With r²SCAN+rVV10, we obtain for the reaction Si-Si + H2O → Si-OH + H-Si of one molecule with one Si-Si bond in hydrogenated amorphous silicon (a-Si:H) containing 10% hydrogen (H12Si108 supercell) (at one 2.37 Å bond picked as typical, with the attacked Si bonded to 4 Si, and the leaving Si to 4 Si at angles of 90°, 96° and 116° to the bond) (remark: a learned potential made the glass; some cells of the glass have a lower form) a ZPE correction to the energy of the reactant complex (relative to the isolated molecule and pristine glass) of 0.06 eV and a zero-point energy correction to the reaction energy (relative to the free gas and the empty glass) of 0.00 eV. With HSE06-D3(BJ)//r²SCAN+rVV10, we obtain for an inhibitor layer of FC6H4NH2 (bound by FC6H4NH2 → C6H5NF* + H*, opening a bond of the surface) on SiOCH model surface of methylated a-SiO2 (2.8 Si-CH3/nm², 1.4 OH/nm²) (1.45 nm² cell) (remark: r2SCAN+rVV10 missed its lab check on layers' densities and losses; one patch of a glass that a learned potential made; the slab may have a lower form; this layer may not form) a full-layer coverage, until sites run out or further molecules gain over 0.7 eV less than the first of 1.4 molecules per nm². With scalar-relativistic r²SCAN, we obtain for the isolated neutral H–Ta diatomic system (lowest electronic state found, spin-unrestricted) an expectation value of the total spin-squared operator S² at r = 0.3 Å of 12, an expectation value of the total spin-squared operator S² at r = 0.35 Å of 12, an expectation value of the total spin-squared operator S² at r = 0.4 Å of 12, an expectation value of the total spin-squared operator S² at r = 0.45 Å of 6.02, an expectation value of the total spin-squared operator S² at r = 0.5 Å of 6.01 and an expectation value of the total spin-squared operator S² at r = 0.6 Å of 2.01. With PBEsol ΔSCF on r²SCAN+rVV10 geometries, we obtain for a Br atom (bonded to Ti, and to 3 Ru of the surface; one of 2 alike) of intact adsorbed TiBr4 on uncovered (0001) face of ruthenium (coverage 0.99 per nm²) (remark: its lab check passed, but had no case like this; partly dissociated, with a bond stretched by over 18%) a Br 3d5/2 BE (vs. EF, one-point calibration to experiment) of 69.69 eV. Calculations on the reaction Si-N + H2 → Si-H + H-N of one molecule with one Si-N bond in amorphous hydrogenated silicon carbonitride (a-SiCN:H) containing 39 at.% hydrogen (Si36N22C28H54 model) (at one 1.78 Å bond picked as typical, with the attacked Si bonded to 3 N and 1 C, and the leaving N to 3 Si at angles of 120° and 125° to the bond) with r²SCAN on r²SCAN+rVV10 geometries (remark: the same calculation in r2SCAN+rVV10 missed its lab check on reaction energies; the glass is a bond-switching model) yield a reaction energy relative to the gas-phase molecule and the pristine glass (negative = exothermic) of 1.09 eV. With r2SCAN, we obtain for an O atom (bonded to 1 In, 1 Ga and 1 Zn; 3.30 Å from the defect) at an O vacancy holding one H (charge -1; as H on metal; the missing O was bonded to 1 In, 1 Ga and 2 Zn; nearest metals Zn at 2.1 Å, In at 2.3 Å, Zn at 2.3 Å, Ga at 2.5 Å and Ga at 3.4 Å) in amorphous 1:1:2 indium-gallium-zinc oxide (remark: such values missed their lab check; a learned potential made the glass; metals trap two of the electrons, and in HSE06 such forms are almost never as stable as charge +1; includes a lasting rearrangement of the glass) a ¹⁷O quadrupolar coupling constant C_Q of -3.16 MHz and an electric-field-gradient (EFG) asymmetry η of 0.82. Calculations on the (111) surface of ZnS (space group F-43m) (18.7 Å slab, with a stepped cut in a cell of 7.63 × 7.63 Å at 60°, on one of the slab's two faces, for the S atom 0.15 Å below the outermost atom) with r2SCAN (remark: may depend on the slab's thickness) yield a net Bader charge of -0.95 e and a closest S-Zn contact of 2.343 Å. Calculations on the gas-phase dissociative ionization e⁻ + Ta(NEt)Br3 → Ta(NEt)Br2⁺ + Br + 2 e⁻ with ωB97M-V//ωB97X-D3(BJ) (remark: not checked against measurements) yield a thermodynamic energy threshold E_thr at 0 K of 11.82 eV. Calculations on layered hexagonal GaN alloyed with Mg and Zr (25% and 25% of the cation sublattice, respectively), flat layers imposed (stress-free, one quasi-random Ga24Mg12Zr12N48 cell) with PBEsol (remark: not checked against measurements) yield a lattice constant a of 3.508 Å and a c-axis length of 4.548 Å. With r²SCAN on r²SCAN+rVV10 geometries, we obtain for Ta replacing Al at the 180° (10-10) DW in wurtzite-phase AlN (the zigzag inversion boundary IDB*, charge +2, one defect per 185 Å² of wall, wall moving held flat) (remark: not checked against measurements) a pristine-wall migration barrier for the same area of wall of 6.017 eV. With PBE0-D3(BJ)//ωB97X-D3(BJ), we obtain for the gas-phase dissociative ionization e⁻ + HfF4(NHMe2) → HfF4⁺ + HNMe2 + 2 e⁻ (remark: not checked against measurements) a thermodynamic energy threshold E_thr at 0 K of 15.01 eV. With r²SCAN+rVV10, we obtain for t-ZrO2 (space group P42/nmc) with 6.25% Y on cation sites, 1.56% compensating V_O and 3.12% uncompensated V_O, each per O site (stress-free, one quasi-random Zr30Y2O61 cell) (remark: this method missed its lab check) a mean static k value at fixed strain of 39.7, a lowest eigenvalue of the clamped static dielectric tensor of 22.0, an intermediate principal static κ at fixed strain of 44.5 and a largest principal low-frequency dielectric constant, clamped (fixed strain) of 52.8. Calculations on SiHCl3 on the bare TiN(100) surface (coverage 0.86 per nm², intact) with r²SCAN+rVV10 (remark: this method missed its lab check; at best metastable, as a reacted form is lower in r2SCAN+rVV10) yield an adsorption energy (negative if bound) of -1.97 eV. Calculations on one Ne atom in carbon-doped oxide (SiCOH) with one CH3 per Si (amorphous Si22C22O33H66 model) (at one cell's bottleneck, centred 1.56 Å from the nearest atom of the undisturbed glass, closest contact Ne to H 2.48 Å, at the transition state) with r²SCAN+rVV10 (remark: the glass is a bond-switching model) yield a highest harmonic normal-mode frequency of the gas species with the glass network fixed of 140 cm^-1 and a rigid-host harmonic frequency ω of guest mode 2 (in descending order of frequency) of 70 cm^-1. Calculations on Te_S point defect in suspended monolayer 1T-SnS2 with r²SCAN+rVV10 (remark: not checked against measurements) yield a formation energy of the neutral defect relative to solid Te and α-S of 0.80 eV. Calculations on a Zn atom (bonded to 4 O at 1.97 to 2.07 Å) in amorphous In-Zn oxide (In:Zn = 1:3) (defect-free, quenched sample 4) with r2SCAN (remark: such values missed their lab check; a learned potential made the glass) yield an electric quadrupole interaction constant C_Q(⁶⁷Zn) of 13.1 MHz and an electric-field-gradient (EFG) asymmetry η of 0.71. With HSE06, we obtain for Vac_{Ga}-H_{i} in monoclinic Ga2O3 (in its lowest form at each charge) (remark: not checked against measurements) a relaxation volume at charge -2, Fermi level at the top of the valence band of 0.2 Å³, a relaxation volume in charge state -2 with the Fermi level at the conduction band minimum of -14.6 Å³, a biaxial strain coefficient of the formation energy ((001) plane, tensile strain positive) in charge state -2, Fermi energy at the valence-band maximum of 157 meV/% and a dE_f/dε (uniaxial stress ∥ [100], tensile ε > 0, q = -2, EF = E_VBM) of -53 meV/%. Calculations on As_{Si}-Zn_{Si} in diamond cubic Si (space group Fd-3m) (charge +1, spin 1, about C3v symmetry, nucleus: Si with 4 Si at 2.35 to 2.37 Å, 3.86 Å from the atom with the most spin, mean of 6 alike) with DD-PBE0 on HSE06 geometries (remark: the ground state is unsure; probably depends on the cell's size; the isotropic part lacks core polarization) yield a ²⁹Si Fermi contact term of -0.57 MHz and a ²⁹Si dipolar hyperfine coupling T (A∥ = a_iso + 2T) of -1.99 MHz. With r²SCAN-D4//ωB97X-D3(BJ), we obtain for the gas-phase dissociative electron attachment e⁻ + Si(OtBu) → Si + OtBu⁻ (remark: not checked against measurements) a thermodynamic energy threshold E_thr at 0 K of 2.75 eV. With r2SCAN, we obtain for the Σ59 (553)[1-10] symmetric tilt grain boundary in fluorite NiSi2 (remark: not checked against measurements) a work of separation of 1.50 J/m^2. With HSE06, we obtain for Sc,Cl-codoped polar orthorhombic ZrO2 (Pca2₁) with Sc on 3.12% of cation sites and Cl on 1.56% of anion sites (stress-free, one quasi-random Zr31ScO63Cl cell) (remark: not checked against measurements) a one third of the trace of the optical dielectric tensor of 4.70. Calculations on AlH(CH3)2F* + RuF4* → Ru(CH3)F4* + AlH(CH3)F* on RuAl(100) (Al termination) with rev-vdW-DF2 (remark: the barrier may be too low, as DFT didn't follow the whole path) yield a d(Al–C) at the transition state for the bond being cleaved of 2.29 Å, a forming C-Ru bond distance at the TS of 2.27 Å, a ν‡ (magnitude of the imaginary frequency, fixed slab) of 249 cm^-1, a Bader charge on the adsorbate in the transition state (net) of -3.46 e and a zero-point energy contribution to the forward activation barrier of -0.01 eV. Calculations on O migration by the interstitial mechanism in Mo3Al (space group Pm-3n) (under 1 bar of O2, as if the solution stayed dilute and no compound formed) with PBEsol + harmonic transition-state theory on rescaled r²SCAN geometries and vibrations (remark: not checked against measurements) yield a log₁₀[Φ/(atoms m⁻¹ s⁻¹)] at 100 °C of 13.6, a log₁₀[Φ/(atoms m⁻¹ s⁻¹)] at 400 °C of 15.6 and a log₁₀[Φ/(atoms m⁻¹ s⁻¹)] at 800 °C of 16.6. With ωB97X-V, we obtain for the transition state for the gas-phase ligand-exchange reaction MoF6 + AlI3 → MoF5I + AlFI2 (singlet path, step 2 of 2) a length of the Mo–F bond that is cleaved in the reaction of 3.38 Å, a Mayer bond order of the Mo–F bond broken in the reaction of 0.04, a length of the Al–I bond that is cleaved in the reaction of 2.85 Å, a Mayer bond order of the Al–I bond broken in the reaction of 0.39, a molybdenum–iodine distance for the bond that the reaction forms of 2.78 Å and a Mayer bond order (MBO) of the Mo–I bond created during the reaction of 1.02. Calculations on the reaction HfI4 → HfI4* (between the inhibitors) at a full inhibitor layer of (dimethylamino)trimethylsilane (bound by SiMe3(NMe2) + H* → SiC3H9* + C2H7N; 2.5 per nm²), less one molecule per cell, on amorphous HfO2 surface with an OH density of 6.7 nm⁻² (1.19 nm² cell, gas at 10 Pa) with transition-state theory on ωB97M-V//r²SCAN+rVV10 (remark: not checked against measurements; a higher saddle may lie on the way; a lower path may exist; from a constrained structure, not a true saddle; one patch of a glass that a learned potential made; the top may be a constrained point on the way into the layer; with estimated vibrations) yield a log10(k/s⁻¹) from the adsorbed state at 250 °C of 1.8. With PBEsol, we obtain for Pca2₁ ZrO2 with 6.25% Ge on the cation sites ((001) film at -1% biaxial strain, one quasi-random Zr30Ge2O64 cell) (remark: not checked against measurements) a calculated Eg (counting any defect levels) of 3.63 eV. Calculations on antipolar HfO2 (orthorhombic, Pbca, No. 61) with cation-site occupancies of 12.5% Al and 6.25% Ge and a compensating O-site vacancy fraction of 3.12% (stress-free, one quasi-random Hf26Al4Ge2O62 cell) with PBEsol (remark: not checked against measurements) yield a smallest of the three pseudocubic lattice parameters of 4.988 Å, an intermediate pseudocubic lattice parameter of 5.025 Å and a long-axis lattice parameter of the pseudocubic cell of 5.132 Å. With r²SCAN+rVV10, we obtain for the reaction Hf-O + HF → Hf-F + H-O of one molecule with one Hf-O bond in HfAl2O5 in non-crystalline form (at one 2.07 Å bond picked for a low product, with the attacked Hf bonded to 7 O, and the leaving O to 2 Al and 1 Hf at angles of 103° and 104° to the bond) (remark: this method missed its lab check on reaction energies; a learned potential made the glass; other bonds change too; the search is unsure in glasses with a metal; the molecule splits at another bond first; the attacked bond doesn't fully break) a ΔG_rxn (25 °C, each gas at 1 bar) of -0.93 eV, a ΔG_rxn (400 °C, each gas at 1 bar) of -0.37 eV and a ΔG_rxn (900 °C, each gas at 1 bar) of 0.37 eV. Measurements on Pd2Si (P-62m) find a work function of 5.1 eV. With RPBE//rev-vdW-DF2, we obtain for the Pd2Si (10-11) surface (space group P-62m) (outer planes as cut: Pd/Pd/Pd/Si at depths of 0.0/0.3/0.8/1.0 Å) (remark: not checked against measurements) an E_vac − EF of 4.36 eV. Calculations on the reaction [C4H9S]* + MoCl5 → Cl* + [C4H9S]MoCl4* at a full inhibitor layer of butanethiol (bound by BuSH → C4H9S* + ½ H2; 5.9 per nm²) on clean (110) facet of Mo (1.54 nm² cell, gas at 10 Pa) with transition-state theory on optB88-vdW//r²SCAN+rVV10 (remark: not checked against measurements; each molecule is taken to wait as the bound ion; from a constrained structure, not a true saddle; the adsorbed precursor is ionized, so this holds only at about one per cell; the product can fall back, so it assumes a further step that takes 1 s; the rate leaves out the wait in a deeper state, so may be far too fast; the top may be a constrained point on the way into the layer; with estimated vibrations) yield a log10 of the site-normalized net reaction rate in s⁻¹ at 250 °C, with competing channels neglected of -17.5, a log10 of the site-normalized net reaction rate in s⁻¹ at 400 °C, with competing channels neglected of -13.3 and a log10 of the site-normalized net reaction rate in s⁻¹ at 550 °C, with competing channels neglected of -12.7. Calculations on a surface Ni atom (bonded to H and 4 Si, and to Ge of the adsorbate; 0.3 Å above the adsorbate-free surface's top heavy atom) beside intact adsorbed GeH4 on clean NiSi(010) slab (Miller indices referred to the Pnma cell with b shortest) (coverage 0.89 per nm²) with RPBE ΔSCF on r²SCAN+rVV10 geometries (remark: its lab check passed, but had no case like this; the thin slab distorts; the surface is metastable, as it has a lower form; partly dissociated, with a bond stretched by over 18%; at best metastable, as a reacted form is lower) yield a Ni 2p3/2 binding energy shift relative to the substrate peak of -0.22 eV. With r²SCAN + Boltzmann transport with a constant mean free path, we obtain for LaCu2 (space group P6/mmm) (r2SCAN structure) (remark: not checked against measurements) a three-axis average of the transverse orbital MR at a field-mean free path product of 100 T nm of 0.90 %, a three-axis average of the transverse orbital MR at a field-mean free path product of 1000 T nm of 33 %, a longitudinal orbital magnetoresistance Δρ/ρ at Bℓ = 100 T nm, averaged over three axes of 0.40 % and a longitudinal orbital magnetoresistance Δρ/ρ at Bℓ = 1000 T nm, averaged over three axes of 10 %.